Computed values

formula, symmetry, theory, result
Ca-Ag-Al compound Ca3AgAl8, R3m, r2SCAN, mean Bader charge (Ca) 1.28 e; mean Bader charge (Ag) -0.54 e; mean Bader charge (Al) -0.41 e
Sr2CuO2Br2, I4/mmm, r2SCAN+U+rVV10, mean Bader charge (Sr) 1.57 e; mean Bader charge (Cu) 1.06 e; mean Bader charge (O) -1.32 e; mean Bader charge (Br) -0.78 e
Ba2MnNbS6, R-3m, r2SCAN, mean Bader charge (Ba) 1.56 e; mean Bader charge (Mn) 1.32 e; mean Bader charge (Nb) 2.04 e; mean Bader charge (S) -1.08 e
La4SeS3, Pm-3m, r2SCAN+rVV10, mean Bader charge (La) 1.57 e; mean Bader charge (Se) -1.54 e; mean Bader charge (S) -1.57 e